Calculated properties

crystal & system & theory & remark & result \\
\hline
an In vacancy near the interface of pseudomorphic In0.5Ga0.5As on InP(001) & 3.7 Å into the InP from interface 1, at a site bonded to 4 P & TASK & one site in one model; the defect moves or rebonds away from this site; not converged with the cell's size; the same calculation in HSE06 missed its lab check & effective Hubbard correlation energy U of the defect at charge 0 0.14 eV; effective Hubbard correlation energy U of the defect at charge -1 -0.65 eV; effective Hubbard correlation energy U of the defect at charge -2 0.37 eV \\
the gas-phase protolysis Ru(C2H5)Cp(CO)2 + H2O2 → Ru(OOH)Cp(CO)2 + C2H6 & - & ωB97X-D3(BJ) & - & entropy change at 298 K and 1 bar from the separated reactants to the singlet activated complex of step 1 of 2 -159.4 J/(mol K); zero-point energy contribution to the transition-state enthalpy relative to the separated reactants (singlet pathway, step 1 of 2) -10.1 kJ mol⁻¹ \\
Ga-Zn-O in the amorphous phase (Ga:Zn at. ratio 2:1) & O atom (bonded to 2 Ga and 1 Zn; 2.85 Å from the defect) at an O vacancy holding one H (charge +1; as H on metal; the missing O was bonded to 3 Ga; nearest metals Ga at 1.8 Å, Ga at 1.9 Å, Ga at 2.8 Å, Ga at 3.5 Å and Ga at 3.7 Å) & LAK on r2SCAN geometries & such values missed their lab check; a learned potential made the glass; includes a lasting rearrangement of the glass & ¹⁷O quadrupolar coupling constant C_Q 5.49 MHz \\
gaseous Hf(OMe)4(CO) & name: carbonyltetramethoxohafnium & binary-encounter-Bethe (BEB) theory on G0W0 levels//ωB97X-D3(BJ) & not checked against measurements & total ionisation cross section σ$_{ion}$ for 10 eV electrons 0.0307 Å²; total ionisation cross section σ$_{ion}$ for 12 eV electrons 1.14 Å²; total ionisation cross section σ$_{ion}$ for 15 eV electrons 3.27 Å²; total ionisation cross section σ$_{ion}$ for 20 eV electrons 8.88 Å²; total ionisation cross section σ$_{ion}$ for 30 eV electrons 17.3 Å²; total ionisation cross section σ$_{ion}$ for 50 eV electrons 24.9 Å² \\
gallium nitride & iron–vacancy complex (Fe$_{\mathrm{Ga}}$–Vac$_{\mathrm{N}}$), total magnetic moment 4 μB for q = 0 and 3 μB for q = -1 & DFT-HSE06 & - & offset ΔQ of the potential energy curve minima for charge states 0 and -1 3.38 amu^½ Å; maximum ionic displacement between the 0 and -1 charge states 0.36 angstrom \\
Ga-Zn-O in the amorphous phase (Ga:Zn at. ratio 1:5) & Zn atom (bonded to 3 O and 1 H; to 4 O without the defect; 1.72 Å from the defect) at an O vacancy holding one H (charge -1; as H on metal; the missing O was bonded to 2 Ga and 1 Zn; nearest metals Ga at 1.4 Å, Ga at 1.6 Å, Zn at 1.7 Å, Zn at 3.2 Å and Zn at 3.3 Å) & DFT-r2SCAN & not checked against measurements; a learned potential made the glass; it may ionize in a larger cell; metals trap two of the electrons, and in HSE06 such forms are almost never as stable as charge +1; without the cell's charged background, about 0.2 eV higher per unit of positive charge; with the core hole its sign may differ & Zn 1s binding energy shift in the initial-state approximation, relative to the Zn mean in the pristine film 0.34 eV; initial-state chemical shift of the Zn 1s XPS binding energy from the same atom's defect-free value 0.49 eV \\
amorphous GeS$_{2}$ network & one CO2 molecule, at the migration bottleneck of one glass model, centred 1.87 Å from the nearest atom before gas insertion, tightest contact 2.87 Å from guest O to host S & r2SCAN+rVV10 & not checked against measurements; a learned potential made the glass & overall permeation barrier along the optimal minimum-energy path (MEP) through the glass, referenced to the isolated gas species 0.41 eV; zero-point energy correction to the permeation barrier 0.02 eV \\
hydroxylated (101) face of α-cristobalite SiO$_{2}$ with 4.9 OH nm⁻² present as single silanols & band of the bend of OH bonded to Al and Si (mixed with the rock of CH3 bonded to Al; the lower in wavenumber of 2 such; one mode per cell) at the reacting site after the step O-SiMe3* + AlMe3 → O-AlMe2* + SiMe4 (earlier: SiMe3(NMe2) binds at O-H and loses NMe2 as HNMe2), cell area 1.6 nm² & r2SCAN+rVV10 & the product may have lower forms; less sure, as it couples to atoms that were held & relative contribution of the named vibration to the band 62 % \\